First-principles data

Task: estimate the r²SCAN shifted to the HSE06 gap result for K4Ca(CN2)3 (Im-3m).
Answer: long-wavelength limit of the optical refractive index n∞ 1.78, ε∞ 3.16, real part of the complex refractive index at 589 nm 1.82, Abbe number 27, direct absorption edge (α = 1 μm⁻¹) 5.29 eV and calculated absorption threshold measured from the band-gap energy 0.37 eV